Simulation summary

a substrate-free HfO2 film with a thickness of 8 cation layers, cut parallel to the (101) plane of the polar Pca21 crystal (c-axis polarization, 1 HF added to each side of the slab, in-plane cell area 36 Å²) was studied in one-shot HSE06 on r²SCAN+rVV10 orbitals and geometries (remark: not checked against measurements; includes the effect of the field from its faces' net charge; it may have no barrier to the lower form; only metastable), where its surface excess energy per unit area relative to the parent crystal and gaseous HF at 0 K, averaged over both sides equals 0.654 J/m^2 and its energy measured from the monoclinic (P21/c) bulk and a reservoir of free HF at 0 K equals 257.6 meV per cation.
Within r²SCAN+rVV10, the band of the O-H stretch of OH bonded to Hf and Si (one mode per cell) at the reacting site after the step O-H* + Hf(NEt2)4 → O-Hf(NEt2)3* + HNEt2 on SiO2(101) (α-cristobalite, 4.9 single silanols/nm²) (cell area 1.6 nm²) (remark: not checked against measurements; the product may have lower forms) is found to have an infrared intensity I⊥ (per cell, field perpendicular to the surface plane) of 24 km/mol.